Calculated properties

1. H2F3⁻-mediated Si–O bond scission in the SiO2 model cluster SiF3-OSiH3 in water, 1 M etchant, 3 more waters treated explicitly, associative channel, distinct from the lowest-lying path found: PBE0-D3(BJ)/SMD//B3LYP-D4 (remark: this method missed its lab check) ΔG‡(25 °C, largest rise from reactants or any earlier minimum) 34.3 kJ/mol
2. the aqueous cleavage of the Si-Cl bond of SiH3-Cl by HF, 3 further explicit waters, etchant at 1 mol/L, associative path: r2SCAN-D4/SMD//B3LYP-D4 (remark: this method missed its lab check; rough, as its top isn't a saddle) ΔG‡(25 °C, largest rise from reactants or any earlier minimum) 40.0 kJ/mol, log10 of the Eyring rate constant per bond (s⁻¹) at 25 °C and 1 M etchant 5.8